| Crystal | Case | Theory | Remark | Result |
|---|---|---|---|---|
| clean (100)-oriented TiC surface | bis(ethylcyclopentadienyl)ruthenium adsorbed, 1.21 nm² cell | transition-state theory on rev-vdW-DF2//r2SCAN+rVV10 | not checked against measurements | activation energy of non-dissociative desorption at 250 °C (Arrhenius) 0.77 eV; decadic logarithm of the molecular desorption rate constant in s⁻¹ at 150 °C 8.7; decadic logarithm of the molecular desorption rate constant in s⁻¹ at 250 °C 10.5; decadic logarithm of the molecular desorption rate constant in s⁻¹ at 350 °C 11.6; decadic logarithm of the molecular desorption rate constant in s⁻¹ at 450 °C 12.4 |
| a-HfO2 with an OH site density of 6.7 sites/nm² | diethylzinc adsorbed on a full inhibitor layer of (dimethylamino)trimethylsilane (bound by SiMe3(NMe2) + H* → SiC3H9* + C2H7N; 2.5 per nm²), less one molecule per cell,, 1.19 nm² cell | transition-state theory on optB88-vdW//r2SCAN+rVV10 | not checked against measurements; one patch of a glass that a learned potential made; with estimated vibrations | activation energy of non-dissociative desorption at 250 °C (Arrhenius) 0.98 eV; decadic logarithm of the molecular desorption rate constant in s⁻¹ at 150 °C 6.4; decadic logarithm of the molecular desorption rate constant in s⁻¹ at 250 °C 8.6; decadic logarithm of the molecular desorption rate constant in s⁻¹ at 350 °C 10.1 |
| clean (100)-oriented TiN surface | MoO2Cl2 adsorbed on a full inhibitor layer of 2,2,6,6-tetramethyl-3,5-heptanedione (enol) (bound by Hthd → C11H19O2* + ½ H2; 1.7 per nm²), less one molecule per cell,, 1.78 nm² cell | transition-state theory on r2SCAN+rVV10 | not checked against measurements; its electronic state is in doubt; with estimated vibrations | activation energy of non-dissociative desorption at 400 °C (Arrhenius) 4.75 eV; log10 of the attempt frequency for molecular desorption in s⁻¹ at 400 °C 19.1; decadic logarithm of the molecular desorption rate constant in s⁻¹ at 250 °C -26.6; decadic logarithm of the molecular desorption rate constant in s⁻¹ at 400 °C -16.4; decadic logarithm of the molecular desorption rate constant in s⁻¹ at 550 °C -10.0 |
| Ru(10-10) (clean surface) | bis(ethylcyclopentadienyl)ruthenium adsorbed, 0.92 nm² cell | transition-state theory on rev-vdW-DF2//r2SCAN+rVV10 | this method missed its lab check on desorption; crowded by its periodic images; its electronic state is in doubt; r2SCAN+rVV10's magnetism here may be an artefact; the adsorbed molecule has a nearly broken bond | activation energy of non-dissociative desorption at 250 °C (Arrhenius) 3.70 eV; decadic logarithm of the molecular desorption rate constant in s⁻¹ at 150 °C -26.3; decadic logarithm of the molecular desorption rate constant in s⁻¹ at 250 °C -17.8; decadic logarithm of the molecular desorption rate constant in s⁻¹ at 350 °C -12.1; decadic logarithm of the molecular desorption rate constant in s⁻¹ at 450 °C -8.1 |
| bare Mo(110) | MoF6 adsorbed on a full inhibitor layer of bis(dimethylamino)dimethylsilane (bound by SiMe2(NMe2)2 → SiC6H17N2* + ½ H2; 2.0 per nm²), less one molecule per cell,, 1.54 nm² cell | transition-state theory on r2SCAN+rVV10 | not checked against measurements; with estimated vibrations | activation energy of non-dissociative desorption at 400 °C (Arrhenius) 4.94 eV; log10 of the attempt frequency for molecular desorption in s⁻¹ at 400 °C 16.2; decadic logarithm of the molecular desorption rate constant in s⁻¹ at 250 °C -31.4; decadic logarithm of the molecular desorption rate constant in s⁻¹ at 400 °C -20.8; decadic logarithm of the molecular desorption rate constant in s⁻¹ at 550 °C -14.1 |
| W(110) (clean surface) | HfCl4 adsorbed on a full inhibitor layer of (dimethylamino)dimethyl(3,3,3-trifluoropropyl)silane (bound by SiMe2(C2H4CF3)(NMe2) → SiC6H13NF3* + CH3*; 1.3 per nm²), less one molecule per cell,, 1.48 nm² cell | transition-state theory on r2SCAN+rVV10 | not checked against measurements; with estimated vibrations | activation energy of non-dissociative desorption at 250 °C (Arrhenius) 2.91 eV; log10 of the attempt frequency for molecular desorption in s⁻¹ at 250 °C 18.3; decadic logarithm of the molecular desorption rate constant in s⁻¹ at 150 °C -16.4; decadic logarithm of the molecular desorption rate constant in s⁻¹ at 250 °C -9.7; decadic logarithm of the molecular desorption rate constant in s⁻¹ at 350 °C -5.2 |
| a-SiO2 with an OH site density of 4.1 sites/nm² | tricarbonyl(trimethylenemethane)ruthenium adsorbed on a full inhibitor layer of (dimethylamino)dimethyl(octyl)silane (bound by SiMe2(nOct)(NMe2) + H* → SiC10H23* + C2H7N; 2.8 per nm²), less one molecule per cell,, 1.45 nm² cell | transition-state theory on rev-vdW-DF2//r2SCAN+rVV10 | not checked against measurements; one patch of a glass that a learned potential made; the reference layer relaxed to a lower form; the slab has a lower form; with estimated vibrations | activation energy of non-dissociative desorption at 250 °C (Arrhenius) 0.51 eV; decadic logarithm of the molecular desorption rate constant in s⁻¹ at 150 °C 11.4; decadic logarithm of the molecular desorption rate constant in s⁻¹ at 250 °C 12.6 |
| hydroxylated wurtzite ZnO(0001) (5.6 bridging OH/nm²) | tricarbonyl(2,3-dimethylbutadiene)ruthenium adsorbed, 1.08 nm² cell | transition-state theory on HSE06-D3(BJ)//r2SCAN+rVV10 | not checked against measurements; a lower, reacted state exists; the polar slab has an unscreened field | activation energy of non-dissociative desorption at 250 °C (Arrhenius) 0.76 eV; decadic logarithm of the molecular desorption rate constant in s⁻¹ at 150 °C 8.8; decadic logarithm of the molecular desorption rate constant in s⁻¹ at 250 °C 10.6; decadic logarithm of the molecular desorption rate constant in s⁻¹ at 350 °C 11.8; decadic logarithm of the molecular desorption rate constant in s⁻¹ at 450 °C 12.6 |
| Cu(110) (clean surface) | bis(ethylcyclopentadienyl)ruthenium adsorbed on a full inhibitor layer of (dimethylamino)trimethylsilane (bound by SiMe3(NMe2) → SiC5H14N* + ½ H2; 1.9 per nm²), 1.08 nm² cell | transition-state theory on optB88-vdW//r2SCAN+rVV10 | not checked against measurements; with estimated vibrations | activation energy of non-dissociative desorption at 250 °C (Arrhenius) 0.89 eV; decadic logarithm of the molecular desorption rate constant in s⁻¹ at 150 °C 7.6; decadic logarithm of the molecular desorption rate constant in s⁻¹ at 250 °C 9.7; decadic logarithm of the molecular desorption rate constant in s⁻¹ at 350 °C 11.0 |
| OH- and H-passivated Si(100)-(2×1) with one of each on every dimer and the OH groups lined up on a single side of the row | tricarbonyl(trimethylenemethane)ruthenium adsorbed, 1.18 nm² cell | transition-state theory on r2SCAN+rVV10 | not checked against measurements | activation energy of non-dissociative desorption at 250 °C (Arrhenius) 0.45 eV; log10 of the attempt frequency for molecular desorption in s⁻¹ at 250 °C 17.3; decadic logarithm of the molecular desorption rate constant in s⁻¹ at 150 °C 12.0; decadic logarithm of the molecular desorption rate constant in s⁻¹ at 250 °C 13.0 |
| amorphous WO3 with 4.1 OH per nm² (a model of tungsten's native oxide) | tricarbonyl(cycloheptatriene)molybdenum adsorbed, 1.46 nm² cell | transition-state theory on r2SCAN+rVV10 | not checked against measurements; one patch of a glass that a learned potential made | activation energy of non-dissociative desorption at 250 °C (Arrhenius) 0.84 eV; log10 of the attempt frequency for molecular desorption in s⁻¹ at 250 °C 18.2; decadic logarithm of the molecular desorption rate constant in s⁻¹ at 150 °C 8.2; decadic logarithm of the molecular desorption rate constant in s⁻¹ at 250 °C 10.1; decadic logarithm of the molecular desorption rate constant in s⁻¹ at 350 °C 11.4; decadic logarithm of the molecular desorption rate constant in s⁻¹ at 450 °C 12.3 |
| OH/H2O-terminated GaN(0001), with OH on 3/4 and H2O on 1/4 of the topmost Ga atoms | RuO4 adsorbed, 1.05 nm² cell | transition-state theory on HSE06-D3(BJ)//r2SCAN+rVV10 | not checked against measurements; the polar slab has an unscreened field; the slab has a lower form | activation energy of non-dissociative desorption at 250 °C (Arrhenius) 0.34 eV; decadic logarithm of the molecular desorption rate constant in s⁻¹ at 150 °C 11.4; decadic logarithm of the molecular desorption rate constant in s⁻¹ at 250 °C 12.2; decadic logarithm of the molecular desorption rate constant in s⁻¹ at 350 °C 12.7; decadic logarithm of the molecular desorption rate constant in s⁻¹ at 450 °C 13.0 |
| distorted bare cubic TaN(100) surface | (cyclopentadienyl)tris(dimethylamido)hafnium adsorbed, 1.54 nm² cell | transition-state theory on optB88-vdW//r2SCAN+rVV10 | not checked against measurements; a structure isn't fully relaxed; includes a rearrangement of the surface; its electronic state is in doubt; the ideal slab's distortion is peculiar to this cell | activation energy of non-dissociative desorption at 250 °C (Arrhenius) 3.08 eV; decadic logarithm of the molecular desorption rate constant in s⁻¹ at 150 °C -13.1; decadic logarithm of the molecular desorption rate constant in s⁻¹ at 250 °C -6.1; decadic logarithm of the molecular desorption rate constant in s⁻¹ at 350 °C -1.3; decadic logarithm of the molecular desorption rate constant in s⁻¹ at 450 °C 2.1 |
| amorphous Ta2O5 with 4.7 OH·nm⁻² following the surface reaction O-H* + Ru(dmpd)2 → O-Ru(dmpd)* + Hdmpd | H2 adsorbed, 1.27 nm² cell | transition-state theory on HSE06-D3(BJ)//r2SCAN+rVV10 | not checked against measurements; one patch of a glass that a learned potential made; the precursor's own reaction is doubtful; the reference surface relaxed to a lower form; the slab has a lower form | activation energy of non-dissociative desorption at 250 °C (Arrhenius) 0.33 eV; decadic logarithm of the molecular desorption rate constant in s⁻¹ at 150 °C 11.7; decadic logarithm of the molecular desorption rate constant in s⁻¹ at 250 °C 12.5; decadic logarithm of the molecular desorption rate constant in s⁻¹ at 350 °C 13.0 |
| a-Si3N4 with an areal density of 4.3 per nm² for NH2 and 4.3 per nm² for NH | tris(methylcyclopentadienyl)yttrium adsorbed, 1.16 nm² cell | transition-state theory on HSE06-D3(BJ)//r2SCAN+rVV10 | not checked against measurements; one patch of a glass that a learned potential made; the reference surface relaxed to a lower form; the slab has a lower form | activation energy of non-dissociative desorption at 250 °C (Arrhenius) 1.49 eV; decadic logarithm of the molecular desorption rate constant in s⁻¹ at 150 °C 1.7; decadic logarithm of the molecular desorption rate constant in s⁻¹ at 250 °C 5.1; decadic logarithm of the molecular desorption rate constant in s⁻¹ at 350 °C 7.4; decadic logarithm of the molecular desorption rate constant in s⁻¹ at 450 °C 9.0 |
| clean WC(0001) (W-terminated) | MoCl5 adsorbed on a full inhibitor layer of (dimethylamino)trimethylsilane (bound by SiMe3(NMe2) → SiC4H12N* + CH3*; 1.1 per nm²), 0.88 nm² cell | transition-state theory on r2SCAN+rVV10 | not checked against measurements; with estimated vibrations | activation energy of non-dissociative desorption at 400 °C (Arrhenius) 4.02 eV; log10 of the attempt frequency for molecular desorption in s⁻¹ at 400 °C 19.0; decadic logarithm of the molecular desorption rate constant in s⁻¹ at 250 °C -19.7; decadic logarithm of the molecular desorption rate constant in s⁻¹ at 400 °C -11.1; decadic logarithm of the molecular desorption rate constant in s⁻¹ at 550 °C -5.6 |
| Rh(111) (clean surface) | tetrakis(dimethylamido)hafnium adsorbed on a full inhibitor layer of aniline (bound by aniline → C6H6N* + ½ H2; 3.0 per nm²), 0.99 nm² cell | transition-state theory on rev-vdW-DF2//r2SCAN+rVV10 | not checked against measurements; its electronic state is in doubt; r2SCAN+rVV10's magnetism here may be an artefact; with estimated vibrations | activation energy of non-dissociative desorption at 250 °C (Arrhenius) 0.84 eV; decadic logarithm of the molecular desorption rate constant in s⁻¹ at 150 °C 9.1; decadic logarithm of the molecular desorption rate constant in s⁻¹ at 250 °C 11.0; decadic logarithm of the molecular desorption rate constant in s⁻¹ at 350 °C 12.3 |
| bare Co(0001) | dicarbonyl(cyclopentadienyl)cobalt adsorbed on a full inhibitor layer of (dimethylamino)trimethylsilane (bound by SiMe3(NMe2) → SiC5H14N* + ½ H2; 2.0 per nm²), less one molecule per cell,, 1.47 nm² cell | transition-state theory on rev-vdW-DF2//r2SCAN+rVV10 | not checked against measurements; with estimated vibrations | activation energy of non-dissociative desorption at 250 °C (Arrhenius) 2.74 eV; decadic logarithm of the molecular desorption rate constant in s⁻¹ at 150 °C -14.0; decadic logarithm of the molecular desorption rate constant in s⁻¹ at 250 °C -7.7; decadic logarithm of the molecular desorption rate constant in s⁻¹ at 350 °C -3.5 |
| model of the native oxide film on cobalt, wurtzite CoO(0001) with bridging OH at a surface density of 5.7 nm⁻² | tetrakis(dimethylamido)hafnium adsorbed on a full inhibitor layer of bis(dimethylamino)dimethylsilane (bound by SiMe2(NMe2)2 + H* → SiC4H12N* + C2H7N; 2.8 per nm²), less one molecule per cell,, 1.40 nm² cell | transition-state theory on r2SCAN+rVV10 | not checked against measurements; with estimated vibrations | activation energy of non-dissociative desorption at 250 °C (Arrhenius) 0.71 eV; log10 of the attempt frequency for molecular desorption in s⁻¹ at 250 °C 19.1; decadic logarithm of the molecular desorption rate constant in s⁻¹ at 150 °C 10.7; decadic logarithm of the molecular desorption rate constant in s⁻¹ at 250 °C 12.3 |
| a-Al2O3 with an OH site density of 7.2 sites/nm² | bis(acetylacetonato)dicarbonylruthenium adsorbed, 2.22 nm² cell | transition-state theory on rev-vdW-DF2//r2SCAN+rVV10 | not checked against measurements; one patch of a glass that a learned potential made; the slab has a lower form | activation energy of non-dissociative desorption at 250 °C (Arrhenius) 1.21 eV; decadic logarithm of the molecular desorption rate constant in s⁻¹ at 150 °C 6.6; decadic logarithm of the molecular desorption rate constant in s⁻¹ at 250 °C 9.4; decadic logarithm of the molecular desorption rate constant in s⁻¹ at 350 °C 11.3; decadic logarithm of the molecular desorption rate constant in s⁻¹ at 450 °C 12.6 |
| native oxide of molybdenum, modeled as amorphous MoO3 with 4.1 OH per nm² | MoCl5 adsorbed on a full inhibitor layer of acetic acid (bound by AcOH + OH* → C2H3O2* + H2O; 4.1 per nm²), 1.46 nm² cell | transition-state theory on optB88-vdW//r2SCAN+rVV10 | not checked against measurements; a structure isn't fully relaxed; one patch of a glass that a learned potential made; the reference layer relaxed to a lower form; with estimated vibrations | activation energy of non-dissociative desorption at 400 °C (Arrhenius) 1.05 eV; decadic logarithm of the molecular desorption rate constant in s⁻¹ at 250 °C 7.2; decadic logarithm of the molecular desorption rate constant in s⁻¹ at 400 °C 9.5; decadic logarithm of the molecular desorption rate constant in s⁻¹ at 550 °C 10.9 |
| clean C54-TiSi2(001) surface | H2 adsorbed on a full inhibitor layer of acetic acid (bound by AcOH → C2H3O2* + H*; 3.2 per nm²), 1.57 nm² cell | transition-state theory on r2SCAN+rVV10 | this method missed its lab check on layers' densities and losses; the slab has a lower form | activation energy of non-dissociative desorption at 250 °C (Arrhenius) 0.00 eV; log10 of the attempt frequency for molecular desorption in s⁻¹ at 250 °C 12.9; decadic logarithm of the molecular desorption rate constant in s⁻¹ at 150 °C 12.9; decadic logarithm of the molecular desorption rate constant in s⁻¹ at 250 °C 12.9; decadic logarithm of the molecular desorption rate constant in s⁻¹ at 350 °C 12.9; decadic logarithm of the molecular desorption rate constant in s⁻¹ at 450 °C 12.9 |
| hydroxylated monoclinic ZrO2(-111) with 4.5 bridging OH nm⁻² | bis(acetylacetonato)dicarbonylruthenium adsorbed, 1.33 nm² cell | transition-state theory on r2SCAN+rVV10 | not checked against measurements; crowded by its periodic images; includes a rearrangement of the surface; the adsorbed molecule has a nearly broken bond | activation energy of non-dissociative desorption at 250 °C (Arrhenius) 2.03 eV; log10 of the attempt frequency for molecular desorption in s⁻¹ at 250 °C 21.4; decadic logarithm of the molecular desorption rate constant in s⁻¹ at 150 °C -2.7; decadic logarithm of the molecular desorption rate constant in s⁻¹ at 250 °C 1.9; decadic logarithm of the molecular desorption rate constant in s⁻¹ at 350 °C 5.0; decadic logarithm of the molecular desorption rate constant in s⁻¹ at 450 °C 7.3 |
| bare tetragonal W2N(001), of the β-Mo2N type | HfCl4 adsorbed on a full inhibitor layer of (dimethylamino)trimethylsilane (bound by SiMe3(NMe2) → SiC5H14N* + ½ H2; 2.0 per nm²), less one molecule per cell,, 1.46 nm² cell | transition-state theory on r2SCAN+rVV10 | not checked against measurements; its electronic state is in doubt; the slab has a lower form; with estimated vibrations | activation energy of non-dissociative desorption at 250 °C (Arrhenius) 3.70 eV; log10 of the attempt frequency for molecular desorption in s⁻¹ at 250 °C 18.6; decadic logarithm of the molecular desorption rate constant in s⁻¹ at 150 °C -25.5; decadic logarithm of the molecular desorption rate constant in s⁻¹ at 250 °C -17.1; decadic logarithm of the molecular desorption rate constant in s⁻¹ at 350 °C -11.3 |
| bare Pt(111) | (cyclopentadienyl)tris(dimethylamido)hafnium adsorbed, 1.07 nm² cell | transition-state theory on r2SCAN+rVV10 | its electronic state is in doubt | activation energy of non-dissociative desorption at 250 °C (Arrhenius) 3.25 eV; log10 of the attempt frequency for molecular desorption in s⁻¹ at 250 °C 23.4; decadic logarithm of the molecular desorption rate constant in s⁻¹ at 150 °C -15.3; decadic logarithm of the molecular desorption rate constant in s⁻¹ at 250 °C -7.9; decadic logarithm of the molecular desorption rate constant in s⁻¹ at 350 °C -2.9; decadic logarithm of the molecular desorption rate constant in s⁻¹ at 450 °C 0.7 |
| hydroxylated hexagonal La2O3(0001) (10.0 OH/nm²) | tetrakis(dimethylamido)hafnium adsorbed on a full inhibitor layer of aniline (bound by aniline + OH* → C6H6N* + H2O; 3.3 per nm²), less one molecule per cell,, 1.20 nm² cell | transition-state theory on r2SCAN+rVV10 | not checked against measurements; the slab has a lower form; the surface has many forms, and lower ones may exist; with estimated vibrations | activation energy of non-dissociative desorption at 250 °C (Arrhenius) 0.81 eV; log10 of the attempt frequency for molecular desorption in s⁻¹ at 250 °C 19.1; decadic logarithm of the molecular desorption rate constant in s⁻¹ at 150 °C 9.4; decadic logarithm of the molecular desorption rate constant in s⁻¹ at 250 °C 11.3; decadic logarithm of the molecular desorption rate constant in s⁻¹ at 350 °C 12.5 |